Computed values

[r²SCAN] wurtzite BeO (P63mc), B on Be's site, charge -3: Bader charge of one O atom 1.4 Å from the defect center = -1.71 e, Bader charge of one O atom 1.8 Å from the defect center = -1.66 e, Bader charge of one Be atom 1.9 Å from the defect center = 1.70 e, Bader charge of one Be atom 2.2 Å from the defect center = 1.71 e, Bader charge of one O atom 2.2 Å from the defect center = -1.69 e, Bader charge of one Be atom 2.3 Å from the defect center = 1.66 e
[r²SCAN] tetragonal (P42/nmc) HfO2 with Gd on 6.25% of the cation sites and compensating vacancies on 1.56% of the O sites, clamped to the polar phase's (111) plane at +1% biaxial strain, in its own lowest orientation, one quasi-random Hf30Gd2O63 cell (remark: the same calculation in r2SCAN+rVV10 missed its lab check; the tetragonal cell is distorted, and is tetragonal only on average): relative energy with respect to the ferroelectric Pca2_1 film = 28.6 meV per formula unit
[ωB97M-V/SMD//B3LYP-D4] second transition state in the aqueous oxidation of the Si-H bond of Si(SiH3)2(OH)-H (a cluster model of silicon) by H2SO5, 3 further explicit waters, etchant at 1 mol/L, its parts already together, multistep oxidation; at this point: H-O forms, Si-H breaks, O-O breaks and 2 H transfers: Si–H(leaving group) Wiberg bond index = 0.61, partial charge on the central Si from IAO population analysis = 0.76 e, IAO-derived partial atomic charge on the H being displaced = -0.17 e
[optB88-vdW//rev-vdW-DF2] Ru(EtCp)2 adsorbed on Al-terminated RuAl(100) precovered with 13.6 H per nm², A = 1.61 nm² (remark: the same calculation in rev-vdW-DF2 missed its lab check on clean surfaces; it binds differently on the clean surface): shift in adsorption energy vs. the clean surface (positive if weaker) = -0.86 eV
[r²SCAN] AlP (F-43m) with Mg on 1.56% of the Al sites (3.8×10²⁰ cm⁻³), periodic array of neutral dopants, at the undoped r2SCAN lattice, no spin-orbit coupling (remark: not checked against measurements): ΔEV on doping (host-core aligned) = 0.067 eV, Bloch spectral weight of the VB edge = 84 %, percentage contribution of magnesium to the valence band maximum (VBM) = 0.9 %, doping-induced conduction band edge shift (aligned at the host cores) = 0.025 eV, unfolded weight at the conduction band edge Ec = 99 %, magnesium character of the conduction band edge = 0.2 %
[r2SCAN+rVV10] Si(100)-(2×1) with 0.5 ML OH and 0.5 ML H (one of each on every dimer, OH all on one side of the row), band of the skeletal bend at Mo bonded to four O (mixed with the motion of the slab's own bonds; one mode per cell) at the reacting site after the step O-H* + O-MoO2Cl* → (O)2MoO2* + HCl (earlier: MoO2Cl2 binds at O-H and loses Cl as HCl), simulation cell of 1.2 nm² (remark: the product may have lower forms; less sure, as it couples to atoms that were held): contrib. of named motion to band = 73 %
[HISS] Br added to a Si dangling bond backed by two C and one N, near the interface between nitrided SiO2 and the (11-20) face of 4H-SiC, depth 0.7 Å in 4H-SiC, interface 2 (remark: one site in one model; the site was built around H, so may be tight; a lower structure may be missing; not checked against measurements): binding energy with respect to atomic Br (positive = exothermic binding), q = 0 → 0 = 2.86 eV, Br binding energy Eb (vs. free atom, positive = bound, EF at the 4H-SiC VBM) = 1.20 eV, energy gain on capture of a neutral Br atom from vacuum (Fermi level at the centre of the 4H-SiC gap, positive if exothermic) = 2.86 eV, energy gain on capture of a neutral Br atom from vacuum (Fermi level at the 4H-SiC conduction-band minimum, positive if exothermic) = 2.41 eV
[rev-vdW-DF2] cluster of 5 Al atoms on a MoSe2 monolayer, lowest-energy geometry found, no chemical reaction with the support (remark: the same calculation in r2SCAN+rVV10 missed its lab check): cluster binding energy per atom vs. separated adatoms on the surface (positive = bound) = 0.68 eV, binding energy of one atom to the rest of the adsorbed cluster, relative to an isolated adatom (positive if bound) = 0.81 eV, energy per atom relative to the bulk metal = 1.30 eV, Eb/n relative to isolated gas-phase atoms (positive = bound) = 2.04 eV, energy to split into supported clusters of 3 and 2 atoms = 1.90 eV